Computed values

Crystal & Space group & Functional & Energy by which the lowest altermagnetic ordering is favored over its best non-AM competitor [meV per magnetic atom] \\
\hline
xifengite (Fe$_{5}$Si$_{3}$) & - & r2SCAN meta-GGA & -224.5 \\
pyrochlore Mn$_{2}$In$_{2}$O$_{7}$ & - & r2SCAN meta-GGA & -25.2 \\
CuCrTeO$_{6}$ & #102 & r2SCAN+U & -36.7 \\
hexagonal MnNiGa & P63/mmc & r2SCAN meta-GGA & -77.1 \\